Computed values

At the DFT code (r²SCAN) level, BAs:Be ([Be] = 10^19.6 cm⁻³, growth temperature 900 °C, anion share 0.5) shows a log10 of the free hole concentration p in cm⁻³ of 19.60, an acceptor ionization energy of 0.0464 eV, a log₁₀ solid solubility (cm⁻³) of 19.52 and a chemical-potential supersaturation of 0.0370 eV.

At the VASP (PBEsol with hybrid band edges) level, WS2:Nb ([Nb] = 10^19.7 cm⁻³, growth temperature 900 °C, anion share 0.6) shows a log10 of the free hole concentration p in cm⁻³ of 18.52, an acceptor ionization energy of 0.186 eV and a chemical-potential supersaturation of -0.389 eV.

At the VASP (PBEsol) level, cubic (3C) SiC with boron doping of 10^17.5 cm⁻³, grown at 2200 °C, an anion share of 0.9 and a hydrogen pressure of 10^−1 bar (remark: hydrogen from H2 or its compound with the anion, whichever gives it the lower chemical potential) shows a log10 of the free hole concentration p in cm⁻³ of 17.32, a log₁₀(compensating charge density/cm⁻³) of 16 and a chemical-potential supersaturation of -1.27 eV.

According to our DFT code (r²SCAN), SnSe, doped with 10^18.93 cm⁻³ Na, grown at 345 °C with anion share 1 has a log10 of the free hole concentration p in cm⁻³ of 19.57, an acceptor ionization energy of 0.00104 eV and a chemical-potential supersaturation of -0.226 eV.

At the VASP (PBEsol with hybrid band edges) level, Si, doped with 10^20 cm⁻³ B, grown at 1200 °C with 10^−4 bar of hydrogen shows a log10 of the free hole concentration p in cm⁻³ of 20.00, an acceptor ionization energy of 0.0274 eV and a chemical-potential supersaturation of 0.0277 eV.

At the DFT code (r²SCAN) level, CdTe:As (25% MgTe, [As] = 10^17.5 cm⁻³, growth temperature 500 °C, anion share 0.4) shows a log10 of the free hole concentration p in cm⁻³ of 17.10, a log₁₀(compensating charge density/cm⁻³) of 12.46 and a chemical-potential supersaturation of -0.151 eV.

At the DFT code (r²SCAN) level, CuInSe2, doped with 10^18 cm⁻³ Zn, grown at 400 °C with anion share 1 and copper share 1 shows a log10 of the free hole concentration p in cm⁻³ of 21.07, an acceptor ionization energy of 0.0386 eV, a log₁₀(compensating charge density/cm⁻³) of 18.27 and a chemical-potential supersaturation of -0.464 eV.

According to VASP (PBEsol with hybrid band edges), ZnTe:P ([P] = 10^18 cm⁻³, growth temperature 900 °C, anion share 0.6) has a log10 of the free hole concentration p in cm⁻³ of 17.87, an acceptor ionization energy of 0.0447 eV, a log₁₀(compensating charge density/cm⁻³) of 14.24 and a chemical-potential supersaturation of -0.395 eV.

At the DFT code (r²SCAN) level, CdTe, doped with 10^17.75 cm⁻³ Li, grown at 1000 °C with anion share 1 shows a log10 of the free hole concentration p in cm⁻³ of 19.15, a log₁₀ solid solubility (cm⁻³) of 21.40 and a chemical-potential supersaturation of -1.07 eV.

At the HSE (33% exact exchange) defect energies in mass action level, GaAs–GaP alloy (5% GaP) doped with Zn to 10^16.9 cm⁻³, grown at 700 °C, anion share 0.2 and a hydrogen partial pressure of 10^−2 bar, with a post-growth anneal at 500 °C shows a log10 of the free hole concentration p in cm⁻³ of 16.88 and a chemical-potential supersaturation of -0.906 eV.

At the VASP (PBEsol) level, GaP:Be (40% GaAs, [Be] = 10^18.8 cm⁻³, growth temperature 900 °C, anion share 0.4) shows a log10 of the free hole concentration p in cm⁻³ of 18.80, a log₁₀ solid solubility (cm⁻³) of 20.55 and a chemical-potential supersaturation of -0.789 eV.

According to our DFT code (r²SCAN), GaAs:Be (40% GaP, [Be] = 10^16.87 cm⁻³, growth temperature 720 °C, anion share 0.5) has a log10 of the free hole concentration p in cm⁻³ of 16.85, a log₁₀ solid solubility (cm⁻³) of 20.28 and a chemical-potential supersaturation of -1.21 eV.

At the VASP (PBEsol with hybrid band edges) level, CuScO2:Mg ([Mg] = 10^19.85 cm⁻³, growth temperature 835 °C, anion share 0, Cu share 0) shows a log10 of the free hole concentration p in cm⁻³ of 18.78 and a chemical-potential supersaturation of 0.0896 eV.

According to VASP (PBEsol with hybrid band edges), GaSe:N ([N] = 10^17.2 cm⁻³, growth temperature 900 °C, anion share 0.7) has a log10 of the free hole concentration p in cm⁻³ of 11.58, a log₁₀(compensating charge density/cm⁻³) of 17.18, a log₁₀ solid solubility (cm⁻³) of 15.16 and a chemical-potential supersaturation of 0.522 eV.

At the VASP (PBEsol with hybrid band edges) level, GaP grown in a hydrogen ambient (10^−2 bar, 1000 °C, anion share 0.55) with Zn at a doping level of 10^19.6 cm⁻³ and given a post-growth anneal at 500 °C shows a log10 of the free hole concentration p in cm⁻³ of 19.41, a log₁₀(compensating charge density/cm⁻³) of 18.79 and a chemical-potential supersaturation of -0.107 eV.

According to our DFT code (r²SCAN), sodium-doped SnS (10^19.46 cm⁻³) codoped with lead (10^19.4 cm⁻³) and grown at T = 350 °C with anion share 1 has a log10 of the free hole concentration p in cm⁻³ of 19.72, an acceptor ionization energy of 0.00141 eV, a log₁₀ solid solubility (cm⁻³) of 20.21 and a chemical-potential supersaturation of -0.195 eV.

According to our DFT code (r²SCAN), WSe2:Ta ([Ta] = 10^20.6 cm⁻³, growth temperature 1000 °C, anion share 0.75) has a log10 of the free hole concentration p in cm⁻³ of 20.60, an acceptor ionization energy of 0.0911 eV and a chemical-potential supersaturation of -0.216 eV.

At the HSE (33% exact exchange) defect energies in mass action level, SnO:Tl ([Tl] = 10^18.75 cm⁻³, growth temperature 300 °C, anion share 1) shows a log10 of the free hole concentration p in cm⁻³ of 18.63, a log₁₀(compensating charge density/cm⁻³) of 12.2, a log₁₀ solid solubility (cm⁻³) of 17.73 and a chemical-potential supersaturation of 0.173 eV.

At the HSE (25% exact exchange in Si, 33% in Ge) defect energies with mass action level, Ge, doped with 10^19.92 cm⁻³ Ga, grown at 800 °C shows a log10 of the free hole concentration p in cm⁻³ of 19.92, a log₁₀ solid solubility (cm⁻³) of 20.64 and a chemical-potential supersaturation of -0.470 eV.

According to HSE06 defect energies in mass action, InSe:Cd ([Cd] = 10^17.95 cm⁻³, growth temperature 650 °C, anion share 1) has a log10 of the free hole concentration p in cm⁻³ of 17.14, a log₁₀ solid solubility (cm⁻³) of 16.90 and a chemical-potential supersaturation of 0.297 eV.

According to VASP (PBEsol with hybrid band edges), MgTe:Li (45% ZnTe, [Li] = 10^15.4 cm⁻³, growth temperature 600 °C, anion share 1) has a log10 of the free hole concentration p in cm⁻³ of 15.30, a log₁₀(compensating charge density/cm⁻³) of 14.32 and a chemical-potential supersaturation of -0.806 eV.

According to VASP (PBEsol with hybrid band edges), GaAs:Be ([Be] = 10^18.16 cm⁻³, growth temperature 400 °C, anion share 0.55) has a log10 of the free hole concentration p in cm⁻³ of 18.16, an acceptor ionization energy of 0.0202 eV, a log₁₀(compensating charge density/cm⁻³) of 12.11 and a chemical-potential supersaturation of -0.229 eV.

At the DFT code (r²SCAN) level, MoTe2:Nb ([Nb] = 10^20.52 cm⁻³, growth temperature 800 °C, anion share 0.3) shows a log10 of the free hole concentration p in cm⁻³ of 20.52, an acceptor ionization energy of 0.0649 eV, a log₁₀ solid solubility (cm⁻³) of 21.07 and a chemical-potential supersaturation of -0.256 eV.

At the DFT code (r²SCAN) level, MoS2:Nb ([Nb] = 10^20.7 cm⁻³, growth temperature 1100 °C, anion share 0.7) shows a log10 of the free hole concentration p in cm⁻³ of 20.70, an acceptor ionization energy of 0.0980 eV, a log₁₀ solid solubility (cm⁻³) of 20.82 and a chemical-potential supersaturation of -0.0898 eV.